First-principles data

At the DFT (PBE) level, a nanosheet of Mg₃CdI₈ (remark: doubtful: the cell and its end members may not have kept one structure) shows an alloy formation energy referenced to the corresponding CdI₂ and MgI₂ sheets of 2.573 meV per atom.
According to revTPSS, a nanosheet of MgCdI₄ (remark: doubtful: it includes the strain energy of another functional's geometry) has an alloy formation energy referenced to the corresponding CdI₂ and MgI₂ sheets of 2.144 meV per atom.